[GGA-PBEsol] InSn(11-20) (space group No. 187), 9.7 Å film: work function = 4.01 eV
[r²SCAN+rVV10] Co2ZnAl3 (space group P4/mmm), (110) surface, 8.1 Å film: net magnetic moment μ = 0.26 μB/atom